Simulation summary

Hf2Ti4ZnAl (space group I4/mmm) by r2SCAN meta-GGA → net moment 0.00 μB per atom
Rb2MoCl4 (space group P4/mmm) by r²SCAN+U+rVV10 → net moment 0.00 μB per atom
SnNb3S6 (space group P6322) by r2SCAN meta-GGA → net moment 0.00 μB per atom
CaMo2N2 (space group R-3m) by r2SCAN meta-GGA → net moment 0.00 μB per atom